| formula | symmetry | functional | remark | result |
|---|---|---|---|---|
| Cd4TeS3 | R3m, no. 160 | HSE06 + SOC | - | undoped thermopower S at room temperature with relaxation time inversely proportional to the DOS -586 μV K⁻¹; undoped thermopower S at 600 K with relaxation time inversely proportional to the DOS -313 μV K⁻¹; undoped thermopower S at 900 K with relaxation time inversely proportional to the DOS -225 μV K⁻¹ |
| Sr3Ga3Ge2SbO14 | P321, no. 150 | r²SCAN | signs depend on the cell's orientation | lattice contribution to the linear electro-optic coefficient r11 0.47 pm/V; lattice contribution to the linear electro-optic coefficient r41 0.42 pm/V |
| CoSbS | P2_13, no. 198 | r²SCAN | - | E_f -0.3 eV per atom |
| YAlC | Cmcm | r²SCAN | - | maximum phonon energy 80 meV |